First-principles data

At the r²SCAN+rVV10 level, a single Ni adatom on 1.5%-biaxially-tensile-strained graphene shows a d$_{min}$(adatom–C) at the saddle point of the lowest-energy hopping path of 1.91 angstrom, an elevation above the unadsorbed surface's outermost atom at the activated state of the easiest hop of 1.82 angstrom, a q$_{Bader}$ at the saddle point of the easiest hop of 0.39 e and an adatom local spin magnetic moment, magnitude, by Hirshfeld analysis at the saddle of the minimum-barrier hop of 0.00 μ_B.
According to r²SCAN+rVV10, a single Pd adatom on bare TaC(100) has an adatom–C bond length (shortest) at the most stable site of 1.97 angstrom, a vertical adatom height in the most favourable adsorption site, referenced to the clean surface's outermost atom of 1.83 angstrom, a Bader charge at the most stable site of -0.30 e and an abs(m$_{s}$) of the adatom from Hirshfeld partitioning, lowest-energy adsorption site of 0.00 μ_B.